| Formula | Space group | Case | Functional | Remark | Highest optical phonon frequency at Γ [cm^-1] |
|---|---|---|---|---|---|
| HfV2C2 | R-3m | - | r2SCAN meta-GGA | without LO-TO splitting | 624 |
| lithium superoxide | P2_1/c | - | PET-MAD-S 1.6 (machine-learned potential) | without LO-TO splitting | 1206 |
| SrCaAl2Si2O8F2 | C2 | -1.5% biaxial strain parallel to (010) | GGA-PBEsol | without LO-TO splitting | 952 |
| PbSiTeO6 | P312 | - | GGA-PBEsol | without LO-TO splitting | 715 |